DFT results

TASK gives LaPdGaSi (space group R3m, #160) a calculated band gap of 0.00 eV.
r2SCAN0 gives LuInS2 (space group R3m, #160) (cell parameters taken from LuInSe2) a calculated band gap of 2.63 eV.
hybrid DFT (HSE06) predicts that RbYRuH6 (space group F-43m, #216) (cell parameters taken from KYRuH6) has a calculated band gap of 3.50 eV.
hybrid DFT (HSE06) predicts that YLuPdZnO6 (space group R3, #146) has a calculated band gap of 3.37 eV.
HSE06+D3 predicts that HgPO2I (space group P21/m, #11) has a calculated band gap of 2.38 eV.
hybrid DFT (HSE06) gives TaPtGa (space group F-43m) (+2% uniaxial strain along [110], other dimensions held) a calculated band gap of 1.53 eV.
hybrid DFT (HSE06) gives MgZrCuAg (space group F-43m, #216) (cell parameters taken from MgZrAuAg) a calculated band gap of 0.00 eV.
v2-sregTM gives KTaO3 (space group Pm-3m) (-2% uniaxial strain along [111]) a calculated band gap of 2.24 eV. Experiment gives unstrained KTaO3 (perovskite, Pm-3m) a band gap of 3.5 eV.
HISS gives NiCu3 (space group I4/mmm) a calculated band gap of 0.00 eV. In experiments on Cu0.75Ni0.25 (alloy, Fm-3m), the band gap is 0 eV (metallic, no gap).
HSE12 gives Ti2AgAl3 (space group Cmmm, #65) a calculated band gap of 0.00 eV.
DFT (r2SCAN) predicts that Ti2CrN (space group R-3m, #166) has a calculated band gap of 0.00 eV.
DD-RSH-CAM predicts that RbBa2AgBr6 (space group R3) has a calculated band gap of 6.46 eV.